Computed values

We ran r²SCAN on Al5Au7 in C2/m and found that its unscreened intraband plasma energy is 5.47 eV, its lowest bare plasma energy over all polarisations is 5.25 eV, its lowest volume plasmon energy E_p is 12.66 eV, its localised surface plasmon Q factor (−ε_1/ε_2) for 633 nm light is 0.41, its α_s (opaque sample) is 30 % and its daylight transmittance of a 10 nm film is 17 %.
We ran r²SCAN on NbLaN2 in Pnma and found that its unscreened intraband plasma energy is 3.05 eV, its lowest bare plasma energy over all polarisations is 2.39 eV, its lowest volume plasmon energy E_p is 2.65 eV, its photon-energy span of the clear window above the plasmon is 0.00 eV, its α_s (opaque sample) is 52 % and its daylight transmittance of a 10 nm film is 45 %.
We ran r²SCAN on SnAgLu in P6_3mc and found that its unscreened intraband plasma energy is 2.23 eV, its lowest bare plasma energy over all polarisations is 1.55 eV, its lowest volume plasmon energy E_p is 13.29 eV, its α_s (opaque sample) is 50 %, its daylight transmittance of a 10 nm film is 16 % and its spectral width of the hyperbolic regime is 0.00 eV.
We ran r²SCAN on CuPtRhSc in Pmmm and found that its unscreened intraband plasma energy is 4.65 eV, its lowest bare plasma energy over all polarisations is 3.88 eV, its lowest volume plasmon energy E_p is 11.47 eV, its α_s (opaque sample) is 42 %, its daylight transmittance of a 10 nm film is 15 % and its spectral width of the hyperbolic regime is 0.00 eV.